DFT results

Q: What does r²SCAN give for calcite-type ScBO3 (R-3c) (at 1.5 GPa) (remark: doubtful)?
A: The harmonic mean of the directional hole effective masses is 1.736 m_e.

Task: estimate the LDA result for gamma-magnesium orthogermanate.
Answer: harmonic mean of the directional hole effective masses 0.898 m_e

Task: estimate the PBE result for rock-salt cesium fluoride (Fm-3m, #225) (at 3 GPa).
Answer: harmonic mean of the directional hole effective masses 1.753 m_e, Hill-averaged shear modulus GH 11.49 GPa, VRH-averaged elastic modulus E 31.10 GPa, single-crystal elastic constant C11 67.74 GPa and single-crystal elastic constant C12 19.13 GPa
As measured, CsF (Fm-3m) at ambient pressure has a C12 of 12.45 GPa (300 K). As measured, CsF (NaCl structure, Fm-3m) at ambient pressure has a shear modulus of 9.61 GPa (polycrystal, 298 K, Voigt-Reuss-Hill average of single-crystal constants, from single-crystal elastic constants), a Young's modulus of 25.41 GPa (polycrystal, 298 K, Voigt-Reuss-Hill average of single-crystal constants, from single-crystal elastic constants) and a C11 of 44.06 GPa (single crystal, 298 K, adiabatic, ultrasonic).

Q: What does PBEsol give for Zn2HgSSe2 (I-4m2, #119)?
A: The harmonic mean of the directional hole effective masses is 0.118 m_e, the Hill-averaged shear modulus GH is 23.38 GPa, the VRH-averaged elastic modulus E is 62.54 GPa, the single-crystal elastic constant C11 is 101.7 GPa and the single-crystal elastic constant C12 is 34.73 GPa.

Task: estimate the PBEsol result for anti-CdCl2-type caesium oxide (at 3 GPa).
Answer: harmonic mean of the directional hole effective masses 1.257 m_e, Hill-averaged shear modulus GH 10.08 GPa, VRH-averaged elastic modulus E 27.25 GPa, single-crystal elastic constant C11 42.82 GPa and single-crystal elastic constant C12 22.74 GPa

Task: estimate the r²SCAN result for zinc-blende ZnS (F-43m) (+1.6% biaxial strain in the (001) plane, other dimensions held).
Answer: harmonic mean of the directional hole effective masses 0.397 m_e, strain energy Es 5.059 meV atom⁻¹ and average in-plane stress (σxx + σyy)/2 (tensile > 0) 2.521 GPa
In experiments on unstrained ZnS (zincblende, F-43m), the hole mass is 0.59 m_e (300 K).

Task: estimate the PBEsol result for cadmium sulphide (CdS) (Cmc21, #36).
Answer: harmonic mean of the directional hole effective masses 0.317 m_e, Hill-averaged shear modulus GH 17.09 GPa, VRH-averaged elastic modulus E 46.93 GPa, VRH Poisson's ratio 0.373, isotropic aggregate VP 4.180 km/s and transverse wave speed cT in a polycrystalline solid 1.880 km/s
When CdS (P63mc) is measured, the Young's modulus is 45 GPa, the longitudinal speed of sound is 4.5 km/s (300 K) and the transverse speed of sound is 1.76 km/s. When CdS (hexagonal, P63mc) is measured, the shear modulus is 15 GPa (polycrystal, 293 K) and the Poisson's ratio is 0.38 (polycrystal, 293 K). When CdS (wurtzite, P63mc) is measured, the hole mass is 0.8 m_e.

Task: estimate the PBEsol result for InB3P4 (I-42m, #121).
Answer: harmonic mean of the directional hole effective masses 0.253 m_e, Hill-averaged shear modulus GH 93.93 GPa, VRH-averaged elastic modulus E 226.6 GPa, single-crystal elastic constant C11 225.4 GPa and single-crystal elastic constant C12 79.75 GPa

Q: What does LDA give for BeMgSe2 (P3m1, #156)?
A: The harmonic mean of the directional hole effective masses is 0.523 m_e.

Q: What does AM05 give for ordered In0.5Al0.5P (P-4m2, #115) (fixed GaAlP2 cell)?
A: The harmonic mean of the directional hole effective masses is 0.280 m_e.

Q: What does GFN1-xTB (tight binding) give for zinc-blende silicon carbide (strained +3.6% in shear between [001] and [110])?
A: The harmonic mean of the directional hole effective masses is 0.758 m_e, the strain energy Es is 8.069 meV atom⁻¹ and the tangential stress is 6.375 GPa.
When unstrained SiC (3C, F-43m) is measured, the hole mass is 0.45 m_e.

Task: estimate the optB88-vdW result for Ruddlesden-Popper Ba2SnO4 (I4/mmm) (+1.6% uniaxial strain along [001]) (remark: doubtful).
Answer: harmonic mean of the directional hole effective masses 1.355 m_e

Task: estimate the PBE+D3 result for argutite (germania).
Answer: harmonic mean of the directional hole effective masses 1.334 m_e

Q: What does r²SCAN give for BeZnS2 (P3m1) (+3% uniaxial strain along [0001], other dimensions held)?
A: The harmonic mean of the directional hole effective masses is 0.559 m_e.

Task: estimate the r²SCAN result for calcium chromate (CaCrO4) (I41/amd, #141).
Answer: harmonic mean of the directional hole effective masses 4.735 m_e

Task: estimate the GLLB-SC result for cubic cesium silver antimony chloride (+3.6% (111) biaxial strain, out-of-plane dimension fixed).
Answer: harmonic mean of the directional hole effective masses 0.544 m_e

Task: estimate the r²SCAN result for zinc-blende aluminum arsenide (F-43m, #216) (uniaxially strained by +0.5% along [001]).
Answer: harmonic mean of the directional hole effective masses 0.267 m_e, strain energy Es 0.141 meV atom⁻¹ and uniaxial normal stress (compression negative) 0.413 GPa

Q: What does GFN1-xTB (tight binding) give for B2NP (P3m1, #156) (+1.5% (0001) biaxial strain, out-of-plane dimension fixed)?
A: The harmonic mean of the directional hole effective masses is 0.365 m_e, the strain energy Es is 6.207 meV atom⁻¹ and the average in-plane stress (σxx + σyy)/2 (tensile > 0) is 7.096 GPa.

Task: estimate the PBEsol result for ordered Sc0.5In0.5N (R3m, #160) (at 10 GPa).
Answer: harmonic mean of the directional hole effective masses 0.980 m_e

Q: What does PBEsol give for HfSiC2 (R3m, #160) (remark: doubtful)?
A: The harmonic mean of the directional hole effective masses is 1.232 m_e.

Q: What does PBEsol give for cubic boron nitride (under biaxial strain of +1% in the (111) plane)?
A: The harmonic mean of the directional hole effective masses is 0.518 m_e, the Hill-averaged shear modulus GH is 375.4 GPa, the VRH-averaged elastic modulus E is 835.9 GPa, the strain energy Es is 3.708 meV atom⁻¹ and the average in-plane stress (σxx + σyy)/2 (tensile > 0) is 10.14 GPa.
As measured, unstrained BN (cubic, F-43m) has a shear modulus of 405 GPa (polycrystal, 298 K, binderless sintered, grain size 2-12 um) and a Young's modulus of 850 GPa (ceramic, 298 K).

Task: estimate the r²SCAN result for antifluorite lithium telluride.
Answer: harmonic mean of the directional hole effective masses 0.500 m_e

Q: What does SCAN give for half-Heusler TiNiGe (F-43m)?
A: The harmonic mean of the directional hole effective masses is 0.793 m_e.

Q: What does PBEsol give for ceria (cerium dioxide) (+1.5% (001) biaxial strain, out-of-plane dimension fixed) (remark: doubtful)?
A: The harmonic mean of the directional hole effective masses is 1.405 m_e.